Calculated properties

DFT (r2SCAN) gives β-Ga2O3 (C2/m) with V on 4.17% of the Ga sites (1.6×10²¹ cm⁻³) (periodic array of neutral dopants, site beside 6 O, at the undoped r2SCAN lattice, site symmetry m, no spin-orbit coupling) (remark: not checked against measurements) a mean energy of the lowest minority-spin V d level in the conduction band (above the valence band edge) of 4.65 eV, a bottom of the lowest minority-spin V d level in the conduction band (above the valence band edge) of 4.49 eV, a top of the lowest minority-spin V d level in the conduction band (above the valence band edge) of 4.85 eV, a filling of the lowest minority-spin V d level in the conduction band of 0.0 % and a share on V of the lowest minority-spin V d level in the conduction band of 82 %.